First-principles data

a-HfO₂ functionalized with OH at 6.7 groups/nm², Cl atom (bonded to Nb, and to Hf of the surface) of intact adsorbed NbCl5, surface coverage 0.84 nm⁻² by r2SCAN+rVV10 (remark: one small patch, and a learned potential made the glass; a bond of the surface opens) => bond distance R(Cl–Nb) 2.65 Å, d(Cl–Hf_surf) 2.63 Å, Δz above the uppermost heavy atom of the adsorbate-free surface 1.0 Å